DFT results

When Sr₂FeF₆ (space group P2₁/c, monoclinic) is calculated with r2SCAN+U, the vibrational Helmholtz energy A_vib at 50 K is 42 meV atom⁻¹, the vibrational Helmholtz energy A_vib at 100 K is 39 meV atom⁻¹, the vibrational Helmholtz energy A_vib at 200 K is 24 meV atom⁻¹, the vibrational Helmholtz energy A_vib at 298 K is 0.0 meV atom⁻¹, the vibrational Helmholtz energy A_vib at 600 K is -115 meV atom⁻¹ and the vibrational Helmholtz energy A_vib at 1000 K is -326 meV atom⁻¹. When Sr2ZnS3 (space group Pnma) is calculated with r²SCAN, the high-frequency dielectric constant ε∞ is 4.86, the vibrational part of the static dielectric constant is 7.05, the refr. index is 2.20, the refractive index anisotropy (Δn) is 0.038, the R (below Eg) is 0.141 and the electronic polarizability is 19.1 Å³ per formula unit. We ran r²SCAN on SiSeS (space group Ima2, orthorhombic) and found that its refractive index for light polarized along the a axis is 2.301, its refractive index for polarisation parallel to the b-axis is 1.972 and its nc is 1.912. When YMgAlS4 (space group Imma) (at 600 K) is calculated with r²SCAN, the median free path of the heat carriers is 44 nm, the v_median of heat-carrying phonons is 3.3 km/s and the median lifetime of heat-carrying phonons is 13 ps. When Sr₃Fe₂O₅Br₂ (space group I4/mmm, tetragonal) (at 300 K) is calculated with r2SCAN+U+rVV10, the lattice thermal conductivity κL is 3.1 W/mK, the isotopically pure lattice thermal conductivity is 3.1 W/mK, the lattice thermal conductivity κL for 100 nm grains is 2.5 W/mK, the lattice component of thermal diffusivity is 1.4 mm²/s, the ρc_v is 2.16 MJ/(m³ K) and the heat-capacity-weighted anharmonic phonon linewidth as a percentage of frequency is 3.6. When Pb4TiO6 (space group Cc) is calculated with r²SCAN, the shortest Ti–O distance is 1.80 Å and the shortest Pb–O distance is 2.22 Å. We ran r²SCAN on KO₃ (space group I4/mcm, tetragonal) and found that its high-frequency edge of the phonon DOS is 1084 cm^-1, its average phonon frequency is 312 cm^-1, its Debye temperature from the mean phonon frequency is 599 K, its max. phononic bandgap width is 404 cm^-1, its ZPE is 58.1 meV atom⁻¹ and its mass-specific isochoric heat capacity at 298 K is 0.914 kJ/(kg K). We ran r2SCAN + spin-orbit coupling on holes in CuSiAsS (space group R3m, rhombohedral) (remark: The undoped crystal's own electrons and holes change the coefficient by 10 μV/K or more up to 10¹⁹ per cm³ at 600 K and up to 10²⁰ at 900 K, and the second set's often at heavier doping and lower temperature too. Those values, of which some even have their sign reversed, hang on the gap, and on giving electrons and holes the same relaxation time. r2SCAN usually makes a gap too narrow. HSE06 gives these bands a gap of 0.99 eV) and found that its Seebeck coefficient at 900 K and a carrier concentration of 1e+18 cm⁻³ is -161 μV/K, its Seebeck coefficient at 900 K and a carrier concentration of 1e+19 cm⁻³ is -66 μV/K, its Seebeck coefficient at 900 K and a carrier concentration of 1e+20 cm⁻³ is 243 μV/K and its Seebeck coefficient at 900 K and a carrier concentration of 1e+21 cm⁻³ is 115 μV/K. When alpha-CdSO4 (space group Pmn21) is calculated with r²SCAN, the vibrational Helmholtz energy A_vib at 50 K is 87 meV atom⁻¹, the vibrational Helmholtz energy A_vib at 100 K is 84 meV atom⁻¹, the vibrational Helmholtz energy A_vib at 200 K is 73 meV atom⁻¹, the vibrational Helmholtz energy A_vib at 298 K is 55 meV atom⁻¹, the vibrational Helmholtz energy A_vib at 600 K is -32 meV atom⁻¹ and the vibrational Helmholtz energy A_vib at 1000 K is -200 meV atom⁻¹. When La4N2Te2S (space group C2/m) is calculated with r2SCAN + spin-orbit coupling (remark: The undoped crystal's own electrons and holes change the coefficient by 10 μV/K or more up to 10¹⁹ per cm³ at 900 K, and the second set's often at heavier doping and lower temperature too. Those values hang on the gap, and on giving electrons and holes the same relaxation time. r2SCAN usually makes a gap too narrow. HSE06 gives these bands a gap of 1.10 eV), the undoped thermopower S at 600 K with relaxation time inversely proportional to the DOS is 237 μV/K and the undoped thermopower S at 900 K with relaxation time inversely proportional to the DOS is 70 μV/K. When Pr2ThS5 (space group Pnma) is calculated with r²SCAN, the mass-specific isochoric heat capacity at 298 K is 0.275 kJ/(kg K). When HfGeTe₄ (space group Cmc2₁, orthorhombic) is calculated with r2SCAN+rVV10, the formation energy is -0.53 eV atom⁻¹.